Calculated properties

HSE06 run on Mn₂Co₂Ni₂Au₂N (space group Fmmm, orthorhombic) (remark: doubtful: it includes the strain energy of another functional's geometry) finished: formation energy = -0.12 eV per atom
r²SCAN+D4 run on In₈P₃As₅ (space group R3m, rhombohedral), V_In× (site 3 of 8), simulation box of 48 atoms (remark: doubtful: the moment doesn't fit the electron count, so bands are partly filled on this k-mesh) finished: net spin moment of the cell = 2.111 μB, largest spin moment on one atom = 0.409 μB
rVV10 run on TiPtS₂Se₂ (space group Pm, monoclinic), Sb_Se (next to 1 Pt and 2 Ti), on 1 of 8 sublattice sites finished: substitution energy = 0.96 eV
rVV10 run on ZrTa₂Pt₂Se₁₀ (space group P3̄m1, trigonal), V_Pt×, 45-atom cell, chemical potentials of the pure elements finished: formation energy = 2.98 eV
r²SCAN+SOC run on NbV2Mo (space group P4/mmm), (110) surface, 4.3 Å film finished: surface energy = 2.59 J/m²
r²SCAN+rVV10 run on Hf3TiS4Se4 (space group Pm), sheet, 2 layers finished: electron affinity = 5.43 eV
HSE06 run on Co₃AuSn₂ (space group P3̄m1, trigonal), (101̄0) surface plane, 3.7 Å slab finished: spin polarisation near the Fermi level = 42.09 %, largest spin moment on one atom = 2.246 μB
B3LYP run on Ag₂CdSnSe₄ (space group Pm, monoclinic), Sn_Cd×, simulation box of 32 atoms finished: calculated widest gap near the Fermi level = 1.522 eV, calculated gap between filled and empty levels = 1.522 eV
vdW-DF run on Sc₅TiIn₆ (space group Immm, orthorhombic) finished: net magnetic moment = 0.17 μB per atom
MACE-MPA-0 (machine-learned potential) run on PtCu5Zn6 (space group Immm) finished: formation energy = -0.18 eV per atom
vdW-DF-C09 run on Hf₄AlGe₇ (space group C2, monoclinic) finished: density of states within about 0.4 eV of the Fermi level = 0.227 states/eV per atom
HSE06 run on In₅N₃P₂ (space group R3m, rhombohedral) finished: density of states within about 0.2 eV of the Fermi level = 0.061 states/eV per atom